Computed values

When substitutional Y on the Zr site neighboring substitutional C on the O site (Y(Zr)–C(O)) in ZrHfO4 [Pc, No. 7] (polar orthorhombic phase, Hf and Zr in alternate (001) planes, charge -1, on the O site with 2 Hf at 2.13 to 2.25 Å and 2 Zr at 2.13 to 2.26 Å, atom: C with 1 O at 1.59 Å, 2 Hf at 2.11 to 2.32 Å, 1 Zr at 2.12 Å and 1 Y at 2.45 Å, part of the defect) is calculated with PBEsol ΔSCF on r²SCAN geometries (remark: such values missed their lab check), the core-level C 1s binding-energy shift (relative to C on O's site at charge -2) is 2.43 eV.
We ran PBEsol ΔSCF on r²SCAN+rVV10 geometries on a C atom (bonded to H and 2 C, and to Ru of the surface; C-C 1.44 to 1.45 Å, C-surface Ru 2.40 Å) of intact adsorbed CpH on Ru(0001), with a quarter layer of O in hcp hollows (2×2) (coverage 0.99 per nm²) (remark: not checked against measurements; a bond of the surface opens) and found that its core-level C 1s binding-energy shift (relative to C bonded to H and 2 C in gaseous CpH, 1.35 and 1.46 Å from its heavy neighbours, after adding the adsorbate-free surface's work function) is -0.69 eV.
When a C atom (in a molecule with no bond to the surface; bonded to 3 C and Ru; one of 2 alike) of intact adsorbed Ru(EtCp)2 on amorphous Si3N4 with 4.3 NH2 and 4.3 NH per nm² (coverage 0.86 per nm²) is calculated with HSE06 ΔSCF on r²SCAN+rVV10 geometries (remark: not checked against measurements; one small patch, and a learned potential made the glass; the surface is metastable, as it has a lower form), the core-level C 1s binding-energy shift (relative to C bonded to 3 C and Ru in gaseous Ru(EtCp)2) is -0.97 eV.
When a C atom (bonded to 3 H and N; one of 8 alike) of intact adsorbed Hf(NMe2)4 on bare MgO(100) (coverage 0.71 per nm²) is calculated with HSE06 ΔSCF on r²SCAN+rVV10 geometries (remark: not checked against measurements), the core-level C 1s binding-energy shift (relative to C bonded to 3 H and N in gaseous Hf(NMe2)4, a mean over 8 such atoms) is -0.91 eV.
When a C atom (bonded to 3 F and C) of intact adsorbed CF3COOH on bare monoclinic ZrO2(-111) (coverage 0.75 per nm²) is calculated with PBEsol ΔSCF on r²SCAN+rVV10 geometries (remark: not checked against measurements; at best metastable, as a reacted form is lower; a bond of the surface opens), the core-level C 1s binding-energy shift (relative to C bonded to 3 F and C in gaseous CF3COOH) is -2.18 eV.
When a C atom (bonded to 3 H and B, and to Hf of the surface) of intact adsorbed BMe3 on hydroxylated monoclinic HfO2(-111), with 2.3 terminal OH and 2.3 bridging OH per nm² (coverage 0.76 per nm²) is calculated with r²SCAN ΔSCF on r²SCAN+rVV10 geometries (remark: not checked against measurements), the core-level C 1s binding-energy shift (relative to C bonded to 3 H and B in gaseous BMe3) is -1.75 eV, the initial-state part of the C 1s shift (relative to C bonded to 3 H and B in gaseous BMe3) is -0.19 eV and the final-state (screening) part of the C 1s shift (relative to C bonded to 3 H and B in gaseous BMe3) is -1.56 eV.
When a C atom (bonded to 3 H and Si; one of 3 alike) of intact adsorbed SiMe3(OEt) on bare Mo(110) surface (coverage 0.89 per nm²) is calculated with RPBE ΔSCF on r²SCAN+rVV10 geometries (remark: not checked against measurements; the hole is probably overscreened in this small cell; a charge-transfer final state, so the main line may lie higher), the core-level C 1s binding-energy shift (relative to C bonded to 3 H and Si in gaseous SiMe3(OEt), after adding the adsorbate-free surface's work function) is 0.08 eV.
We ran HSE06 ΔSCF on r²SCAN+rVV10 geometries on a C atom (in CH3; bonded to 3 H, and to Si of the surface) of reacted Pt(MeCp)Me3 (split into C8H13Pt (on Ge and Si) and CH3 (on Si)) on (100)-oriented Si0.5Ge0.5 with a bare surface (tilted dimers, p(2×2) superstructure) (coverage 0.82 per nm²) (remark: not checked against measurements; one random arrangement of the alloy; other products may be lower) and found that its core-level C 1s binding-energy shift (relative to C bonded to 3 H and Pt in gaseous Pt(MeCp)Me3) is -0.47 eV.
We ran PBEsol ΔSCF on r²SCAN+rVV10 geometries on a C atom (bonded to 2 H, C and S) of intact adsorbed BuSH on bare W(110) surface (coverage 0.88 per nm²) (remark: not checked against measurements; at best metastable, as a reacted form is lower) and found that its core-level C 1s binding-energy shift (relative to C bonded to 2 H, C and S in gaseous BuSH, after adding the adsorbate-free surface's work function) is -1.40 eV.
We ran PBEsol ΔSCF on r²SCAN+rVV10 geometries on a C atom (in C2H5; bonded to 2 H and C, and to 3 Co of the surface; one of 2 alike) of the adsorbed product of the step ZnEt* → Zn* + Et* (earlier: ZnEt2 dissociates at its bond to Et) on bare Co(0001) (coverage 1.19 per nm²) (remark: not checked against measurements; the product may have lower forms) and found that its core-level C 1s binding-energy shift (relative to C bonded to 3 H and C in gaseous ZnEt2, after adding the adsorbate-free surface's work function) is -1.08 eV.
When a C atom (in C5H5Co; bonded to H, 2 C and Co; one of 5 alike) of the adsorbed product of the step Co(C5H5)(CO)* → Co(C5H5)* + CO* (earlier: CoCp(CO)2 dissociates at its bond to CO) on bare Cu(111) surface (coverage 1.14 per nm²) is calculated with RPBE ΔSCF on r²SCAN+rVV10 geometries (remark: not checked against measurements; may be in another magnetic state; the product may have lower forms), the core-level C 1s binding-energy shift (relative to C bonded to H, 2 C and Co in gaseous CoCp(CO)2, after adding the adsorbate-free surface's work function) is -2.23 eV.
We ran r²SCAN ΔSCF on r²SCAN+rVV10 geometries on a C atom (bonded to 2 H and 2 C; one of 2 alike) of intact adsorbed BuSH on bare NiAl (110) substrate (coverage 1.08 per nm²) (remark: not checked against measurements; the hole is probably overscreened in this small cell) and found that its core-level C 1s binding-energy shift (relative to C bonded to 2 H and 2 C in gaseous BuSH, the lower in binding energy of 2 such, after adding the adsorbate-free surface's work function) is -0.71 eV, its initial-state part of the C 1s shift (relative to C bonded to 2 H and 2 C in gaseous BuSH, the lower in binding energy of 2 such, after adding the adsorbate-free surface's work function) is 0.82 eV and its final-state (screening) part of the C 1s shift (relative to C bonded to 2 H and 2 C in gaseous BuSH, the lower in binding energy of 2 such, after adding the adsorbate-free surface's work function) is -1.53 eV.
When a C atom (bonded to 3 H and N; one of 6 alike) of intact adsorbed In(NMe2)3 on hydroxylated α-Al2O3(0001) surface with 15.3 bridging OH groups per nm² (coverage 0.73 per nm²) is calculated with PBEsol ΔSCF on r²SCAN+rVV10 geometries (remark: not checked against measurements), the core-level C 1s binding-energy shift (relative to C bonded to 3 H and N in gaseous In(NMe2)3) is -1.01 eV.
When a C atom (bonded to 3 H and C; 2.1 Å above the adsorbate-free surface's top heavy atom; one of 2 alike) of intact adsorbed AlEt3 on clean (100) surface of germanium with p(2×2) ordering of buckled dimers (coverage 0.78 per nm²) is calculated with PBEsol ΔSCF on r²SCAN+rVV10 geometries (remark: not checked against measurements; at best metastable, as a reacted form is lower), the core-level C 1s binding-energy shift (relative to C bonded to 3 H and C in gaseous AlEt3) is -1.46 eV.
When a C atom (in C2H2; bonded to H and C, and to 3 Ta of the surface; one of 2 alike) of reacted C2H4 (split into C2H2 (on Ta) and 2 × H (on Ta)) on bare Ta(110) surface (coverage 0.81 per nm²) is calculated with PBEsol ΔSCF on r²SCAN+rVV10 geometries (remark: not checked against measurements; other products may be lower), the core-level C 1s binding-energy shift (relative to C bonded to 2 H and C in gaseous C2H4, after adding the adsorbate-free surface's work function) is -2.40 eV.
When a C atom (bonded to 3 H and F) of intact adsorbed CH3F on bare C54-phase TiSi2(001) (coverage 0.64 per nm²) is calculated with r²SCAN ΔSCF on r²SCAN+rVV10 geometries (remark: not checked against measurements; the thin slab distorts; the surface is metastable, as it has a lower form), the core-level C 1s binding-energy shift (relative to C bonded to 3 H and F in gaseous CH3F, after adding the adsorbate-free surface's work function) is -2.24 eV, the initial-state part of the C 1s shift (relative to C bonded to 3 H and F in gaseous CH3F, after adding the adsorbate-free surface's work function) is 1.06 eV and the final-state (screening) part of the C 1s shift (relative to C bonded to 3 H and F in gaseous CH3F, after adding the adsorbate-free surface's work function) is -3.30 eV.
We ran HSE06 ΔSCF on r²SCAN+rVV10 geometries on a C atom (in C6H18N3Sn; bonded to 3 H and N; one of 6 alike) of the adsorbed product of the step O-H* + Sn(NMe2)4 → O-Sn(NMe2)3* + HNMe2 on Si(100)-(2×1) with every dimer capped by one OH and one H, the OH groups aligned on one side of the row (coverage 0.85 per nm²) (remark: not checked against measurements; the surface is metastable, as it has a lower form; the product may have lower forms) and found that its core-level C 1s binding-energy shift (relative to C bonded to 3 H and N in gaseous Sn(NMe2)4) is -0.31 eV.
When a C atom (bonded to 1 O at 1.40 Å and 3 C at 1.63 to 1.67 Å; bonded to the added O; 0.9 Å into the 4H-SiC from the interface at the Si face (0001) of 4H-SiC) at a regular C-C bond with added O (charge 0; 0.5 Å into the 4H-SiC from the interface at the Si face (0001) of 4H-SiC) in a stack of SiO2 on the polar faces of 4H-SiC (model 4) is calculated with HSE06 ΔSCF (remark: atoms' shifts narrowly missed their lab check; one small model of the interface; a bond of the stack has broken; the named bond stays whole, and another breaks), the core-level C 1s binding-energy shift (relative to the same atom without the defect) is 1.50 eV.
When a C atom (in C2H5O; bonded to 3 H and C) of reacted EtOH (split into C2H5O (on C) and H (on C)) on symmetrically dimerized bare diamond(100)(2×1) surface (coverage 0.99 per nm²) is calculated with PBEsol ΔSCF on r²SCAN+rVV10 geometries (remark: not checked against measurements; other products may be lower), the core-level C 1s binding-energy shift (relative to C bonded to 3 H and C in gaseous EtOH) is -0.39 eV.
We ran PBEsol ΔSCF on r²SCAN+rVV10 geometries on a C atom (in C2H6Ga; bonded to 3 H and Ga; C-Ga 1.95 Å) of the adsorbed product of the step O-H* + GaMe3 → O-GaMe2* + CH4 on bixbyite-phase In2O3(111) after hydroxylation, with 3.4 OH/nm² in bridging positions (coverage 0.56 per nm²) (remark: not checked against measurements; the product may have lower forms) and found that its core-level C 1s binding-energy shift (relative to C bonded to 3 H and Ga in gaseous GaMe3) is -1.87 eV.
When a C atom (in C6H20HfN3O3Zr; bonded to 3 H and N; one of 6 alike) of the adsorbed product of the step Hf-O-H* + Zr(NMe2)4 → Hf-O-Zr(NMe2)3* + HNMe2 (earlier: HfCl4 binds at O-H and loses Cl as HCl, then H2O replaces the grafted group's Cl with OH, releasing HCl (three times)) on α-cristobalite SiO2(101) with 4.9 single silanols per nm² (coverage 0.61 per nm²) is calculated with r²SCAN ΔSCF on r²SCAN+rVV10 geometries (remark: not checked against measurements; the product may have lower forms), the core-level C 1s binding-energy shift (relative to C bonded to 3 H and N in gaseous Zr(NMe2)4, a mean over 8 such atoms) is -0.13 eV, the initial-state part of the C 1s shift (relative to C bonded to 3 H and N in gaseous Zr(NMe2)4, a mean over 8 such atoms) is 0.49 eV and the final-state (screening) part of the C 1s shift (relative to C bonded to 3 H and N in gaseous Zr(NMe2)4, a mean over 8 such atoms) is -0.62 eV.
When a C atom (in C2H5S; bonded to 3 H and C) of reacted EtSH (split into C2H5S (on Ti) and H (on Ti)) on bare Ti(0001) surface (coverage 0.84 per nm²) is calculated with r²SCAN ΔSCF on r²SCAN+rVV10 geometries (remark: not checked against measurements; other products may be lower), the core-level C 1s binding-energy shift (relative to C bonded to 3 H and C in gaseous EtSH, after adding the adsorbate-free surface's work function) is -1.08 eV, the initial-state part of the C 1s shift (relative to C bonded to 3 H and C in gaseous EtSH, after adding the adsorbate-free surface's work function) is 0.88 eV and the final-state (screening) part of the C 1s shift (relative to C bonded to 3 H and C in gaseous EtSH, after adding the adsorbate-free surface's work function) is -1.96 eV.
We ran PBEsol ΔSCF on r²SCAN+rVV10 geometries on a C atom (bonded to 3 H and C; one of 2 alike) of intact adsorbed iPrOH on hydroxylated wurtzite ZnO(0001) surface with 5.6 OH per nm² in bridge sites (coverage 0.92 per nm²) (remark: not checked against measurements; the slab has an unscreened polarization field; at best metastable, as a reacted form is lower; a bond of the surface opens) and found that its core-level C 1s binding-energy shift (relative to C bonded to 3 H and C in gaseous iPrOH, a mean over 2 such atoms) is -1.89 eV.
When a C atom (in C2H5Al; bonded to 2 H, C and Al) of reacted AlEt3 (split into C2H5Al (on Pd) and 2 × C2H5 (on Pd)) on bare Pd(111) surface (coverage 0.95 per nm²) is calculated with RPBE ΔSCF on r²SCAN+rVV10 geometries (remark: not checked against measurements; other products may be lower), the core-level C 1s binding-energy shift (relative to C bonded to 2 H, C and Al in gaseous AlEt3, after adding the adsorbate-free surface's work function) is -0.73 eV.